| Formula | Symmetry | Case | Method | Remark | Work function [eV] | expt. |
|---|---|---|---|---|---|---|
| V4Rh | C2/m | (010) surface, 8.3 Å film | r2SCAN meta-GGA | - | 4.54 | - |
| BaIrIn2 | Cmcm | (001) surface, 12.1 Å film | BEEF-vdW | - | 3.71 | - |
| SrCo2Ga5 | Immm | (100) surface, 5.9 Å film | DFT (PBEsol) | - | 3.90 | - |
| FeN2 | Pnnm | (010) surface, 9.1 Å film | r2SCAN meta-GGA | - | 4.28 | - |
| ScZrZn2 | Fm-3m | (110) surface, 7.0 Å film | HSE06 hybrid DFT | - | 4.09 | - |
| TaAuAg | P4/nmm | (110) surface, 8.1 Å film | DFT (PBEsol) | - | 4.57 | - |
| BaNi3P2 | C2/m | (100) surface, 13.2 Å film | HSE06 hybrid DFT | - | 3.24 | - |
| YB6 | Pm-3m | (110) surface, 14.4 Å film | SCAN+rVV10 | - | 5.25 | YB6 (Pm-3m): work function 2.22 eV (thermionic emission) |
| Cu5Sb | - | (010) film, about 8 Å thick, with Pb for the outermost Sb | DFT (PBEsol) | - | 4.36 | - |
| Co4AgAl5 | P4/mmm | (110) surface, 4.0 Å film | HISS | - | 4.46 | - |
| PtAg5 | P4/mmm | (110) surface, 4.0 Å film | r2SCAN+SOC | - | 4.65 | - |
| VAu8 | I4/mmm | (001) surface, 6.0 Å film | HSE12s | not the ground state; doubtful | 4.71 | - |
| CsRhSe2 | P-3m1 | (11-20) surface, 5.8 Å film | r2SCAN meta-GGA | - | 3.13 | - |
| VNiGa | P-6m2 | (11-20) surface, 10.1 Å film | HSE03 | - | 4.69 | - |
| Pt4Au | I4/m | (100) surface, 9.4 Å film | r2SCAN+SOC | - | 5.38 | - |
| CoCu2Al2 | I4mm | (110) surface, 6.3 Å film | HSE06 hybrid DFT | doubtful | 4.61 | - |
| La5In3 | I4/mcm | (101) surface, 8.3 Å film | DFT (PBEsol) | - | 3.27 | - |
| AuCuIn | - | (001)-oriented film, about 14 Å thick (on the ordered crystal's own axes), with Sn for the outermost In | DFT (PBEsol) | doubtful | 4.46 | - |
| Mg3PtPd | - | (001)-oriented film, about 9 Å thick ({110} on the underlying tetragonal axes), with Li for the outermost Mg | HSE12s | - | 3.47 | - |
| Ti2Ga | Cmcm | (001) surface, 9.1 Å film | HSE06 hybrid DFT | - | 4.33 | - |
| Sn3TeSe3 | P2_1/m | (001) surface, 11.6 Å film | r2SCAN meta-GGA | - | 4.59 | - |
| CaPt2Ga2 | I4/mmm | (100) surface, 6.1 Å film | HSEsol | - | 3.90 | - |
| Ba3Au | Cmcm | (110) surface, 4.2 Å film | TM | - | 2.38 | - |
| AgIn | - | (100)-oriented film, about 13 Å thick (on the ordered crystal's own axes) | HSE06 hybrid DFT | - | 3.96 | - |
| TaCoCuAl | F-43m | (110) surface, 4.2 Å film | r2SCAN+rVV10 | - | 4.69 | - |
| Sc5Sb4S | I4/mmm | (001) surface, 14.2 Å film | DFT (PBEsol) | - | 4.07 | - |
| hcp Al | P63/mmc | (10-11) surface, 19.6 Å film | DFT (PBEsol) | - | 4.14 | Al (α-Al, fcc, Fm-3m): work function 4.28 eV |
| Co2NiAg | I4/mmm | (100) surface, 7.1 Å film | r2SCAN meta-GGA | - | 4.43 | - |
| NbSn2S6 | C2/m | isolated sheet, 2 layers | r2SCAN+rVV10 | - | 5.80 | - |
| SrPdZnGe2 | I-4m2 | (100) surface, 6.4 Å film | DFT-LDA | - | 4.05 | - |
| Ti3Al7 | C2/m | (110) surface, 7.5 Å film | r2SCAN+rVV10 | - | 4.14 | - |
| Sc3NiAl3Si2 | P-62m | (10-10) surface, 22.7 Å film | HSE06 hybrid DFT | - | 3.38 | - |